* monoclinic Pb5Bi4 in C2/m, #12, (101) slab: r²SCAN+rVV10 electron work function 3.9 eV
* tetragonal YPd2Si2 in I4/mmm, #139, (114) slab: r2SCAN electron work function 4.0 eV
* tetragonal Os3PtAl4 in P4/mmm, #123, (110) slab: r2SCAN electron work function 5.0 eV
* orthorhombic Ni3Pt in Pmmm, #47, (031) slab: r2SCAN electron work function 4.7 eV
* Co2ZnSi in Fm-3m, (110) surface: r2SCAN electron work function 5.0 eV
* hexagonal Y5Ge3N in P63/mcm, #193, (11-22) slab: r²SCAN+rVV10 electron work function 3.3 eV
* MoPt2-type VPt2, (013) slab: r2SCAN electron work function 4.9 eV
* cubic Ti2MnOs in Fm-3m, #225, (331) slab: r2SCAN electron work function 4.2 eV
* Sc3Sn in P63/mmc, (30-31) surface: r2SCAN electron work function 3.6 eV
* tetragonal Cr2Mn3Ga in P4/mmm, #123, (110) slab: r2SCAN electron work function 4.5 eV
* orthorhombic ScRh2Si in Cmcm, #63, (131) slab: r2SCAN electron work function 4.2 eV
* hexagonal KInSb in P63/mmc, #194, (0001) slab: r²SCAN+rVV10 electron work function 1.8 eV